Computed values

Fm-3m CaF2(111) on P-3m1 Ho2O2Se(0001) was studied in r2SCAN+rVV10 with HSE06 band edges (remark: 4f levels left out), where its valence band lineup (CaF₂ measured from Ho₂O₂Se) equals -5.01 eV and its conduction band lineup (CaF₂ measured from Ho₂O₂Se) equals 1.52 eV.

Within r2SCAN+rVV10 with HSE06 band edges, P-3m1 ZrS2(0001) on Fm-3m HfO2(111) is found to have a valence band lineup (ZrS₂ measured from HfO₂) of 0.589 eV and a conduction band lineup (ZrS₂ measured from HfO₂) of -3.17 eV.

a WTe₂(001)/AlN(11-20) junction, lattice match 3 was studied in r2SCAN+rVV10 (remark: this method failed a lab check: work of separation), where its separation work equals 0.346 J/m².

Within r2SCAN+rVV10 with HSE06 band edges, the YN(100)/Zr₃GeO₈(001) interface is found to have a valence band lineup (YN measured from Zr₃GeO₈) of 2.43 eV and a conduction band lineup (YN measured from Zr₃GeO₈) of -2.22 eV.

a PtTa gate on a-ZrO₂ was studied in r2SCAN meta-GGA (remark: a learned potential made the glass), where its Φ_m of the separated electrode equals 4.30 eV and its work of separation with slabs frozen at the interface geometry equals 3.19 J/m².

the junction between β-Ga₂O₃ and β-(Al₀.₇₅In₀.₂₅)₂O₃ on a (010) β-Al₀.₅Ga₁.₅O₃ substrate was studied in a dielectric-dependent hybrid+SOC, where its conduction band lineup (β-(Al0.75In0.25)2O3 measured from β-Ga2O3) equals 0.779 eV, its calculated band gap E_g of β-Ga₂O₃ equals 5.16 eV and its calculated band gap E_g of β-(Al0.75In0.25)2O3 equals 6.15 eV.

Within r2SCAN+rVV10, a Mo(110)/YTaO₄(010) junction is found to have a shortest interatomic distance across the interface of 2.10 Å and an interface dipole Δ of 1.12 eV.

Fd-3m LuRh2(110) on Fm-3m MgO(100) was studied in r2SCAN+rVV10, where its shortest interatomic distance across the interface equals 2.22 Å and its interface dipole Δ equals 1.95 eV.

B4 Co2 Mo1 Ta3 in Pmm2 was studied in r2SCAN meta-GGA, where its formation energy equals -0.65 eV atom⁻¹.

the trigonal La₂O₃(0001)/Sr₃GaN₃(0001) interface was studied in r2SCAN+rVV10 with HSE06 band edges, where its valence band lineup (La₂O₃ measured from Sr₃GaN₃) equals -1.79 eV and its conduction band lineup (La₂O₃ measured from Sr₃GaN₃) equals 2.06 eV.

the HfS₂/MoSSe vdW heterojunction was studied in r2SCAN+rVV10 with HSE06 band edges, where its conduction band lineup (HfS₂ measured from MoSSe) equals -1.19 eV.

Be4 Ir1 Pt1 in F222 was studied in r2SCAN meta-GGA, where its mass per unit volume equals 11.44 g/cm³, its formation energy with respect to competing phases equals 21 meV atom⁻¹, its cohesive energy equals 5.28 eV atom⁻¹ and its DOS at the Fermi level equals 0.23 per eV per atom.

Within r2SCAN+rVV10 with HSE06 band edges, BP(110) contacted by TiW(110) [bcc (110)] (remark: this method failed a lab check: a barrier's change between two metals on one substrate) is found to have an n-type barrier height of 0.957 eV and a p-type barrier height of 0.993 eV.

a cubic ZnS(110)/PbTe(110) junction was studied in r2SCAN+rVV10, where its separation work equals 0.399 J/m², its shortest interatomic distance across the interface equals 2.71 Å and its interface dipole Δ equals 0.894 eV.

a MgB₂(10-11)/SrS(100) junction was studied in r2SCAN+rVV10 (remark: this method failed a lab check: work of separation), where its separation work equals 0.724 J/m².

CaMg2N2 in P-3m1 was studied in r2SCAN meta-GGA, where its net spin moment equals 0.00 Bohr magnetons per atom.